r²SCAN+D4 gives VSb2 (I4/mcm) a net moment of 0.00 μB per atom.